Simulation summary

Calculations on the aqueous cleavage of the Si-Br bond of Si(SiH3)3-Br (a cluster model of silicon after a halogen's etch) by HF (1 further explicit water, etchant at 1 mol/L, associative path) with r2SCAN-D4/SMD//B3LYP-D4 (remark: this method missed its lab check; no saddle was found, so a constrained structure stands in for it) yield a ΔG‡(TS2) with respect to the separated reactants for Si–Br bond scission at 25 °C of 87.6 kJ mol⁻¹.

With r2SCAN-D4/SMD//B3LYP-D4, we obtain for the reaction Si(SiH3)2(OH)-SiH3 + HF2⁻ (Si-Si cleavage, aqueous, Si cluster model) (1 further explicit water, etchant at 1 mol/L, associative path) (remark: this method missed its lab check; no saddle was found, so a constrained structure stands in for it; with so few waters the separated reactants lie too high, so the etchant seems too reactive) a ΔG_TS2 (Si-Si breaking, T = 25 °C, relative to the free reactants) of 77.0 kJ mol⁻¹.